formula	system	functional	remark	result
amorphous HfO2 with 6.7 OH per nm²	reaction Hf(NMe2)4 → HfC8H24N4(H)* (in which the surface's O-H bond parts, with what it took from the surface in brackets; Hf(NMe2)4 = tetrakis(dimethylamido)hafnium) at a full inhibitor layer of butyltrihydroxysilane (bound by Si(nBu)(OH)3 + OH* → SiC4H11O3* + H2O; 4.2 per nm²), less one molecule per cell,, 1.19 nm² cell, gas at 10 Pa	transition-state theory on rev-vdW-DF2//r2SCAN+rVV10	not checked against measurements; from a constrained structure, not a true saddle; one patch of a glass that a learned potential made; the reference layer relaxed to a lower form; with estimated vibrations	log10 of the rate constant from the adsorbed state in s⁻¹ at 250 °C 6.1
clean Cu(111)	reaction Ta(NtBu)(NMe2)3 → C10H26N4Ta* + H* (by C-H scission; Ta(NtBu)(NMe2)3 = (tert-butylimido)tris(dimethylamido)tantalum), 1.48 nm² cell	RPBE//r2SCAN+rVV10	not checked against measurements	ΔE_rxn (separated reactants → adsorbed products, surface annealed) 2.18 eV
clean Ru(0001)	reaction HfCl4 → HfCl4* (between the inhibitors) at a full inhibitor layer of (dimethylamino)dimethyl(octyl)silane (bound by SiMe2(nOct)(NMe2) → SiC12H28N* + ½ H2; 1.9 per nm²), 1.57 nm² cell, gas at 10 Pa	transition-state theory on optB88-vdW//r2SCAN+rVV10	not checked against measurements; from a constrained structure, not a true saddle; the inhibitors move aside, over an unknown barrier; the top may be a constrained point on the way into the layer; with estimated vibrations	log10 of net reaction events per site per second at 150 °C, disregarding competing reactions 4.2; log10 of net reaction events per site per second at 250 °C, disregarding competing reactions 4.1; log10 of net reaction events per site per second at 350 °C, disregarding competing reactions 2.6
β-Si3N4(0001) functionalized with Si-H (6.0 nm⁻²) and NH (6.0 nm⁻²)	reaction Si-H* + MoF6 → Si-F* + MoHF5, 1.50 nm² cell, gas at 10 Pa	transition-state theory on HSE06-D3(BJ)//r2SCAN+rVV10	r2SCAN+rVV10 missed its lab check on sticking probabilities; includes a rearrangement of the surface; the adsorbed molecule has a nearly broken bond	log10 of net reaction events per site per second at 150 °C, disregarding competing reactions -23.6; log10 of net reaction events per site per second at 250 °C, disregarding competing reactions -16.9; log10 of net reaction events per site per second at 350 °C, disregarding competing reactions -12.4; log10 of net reaction events per site per second at 450 °C, disregarding competing reactions -9.1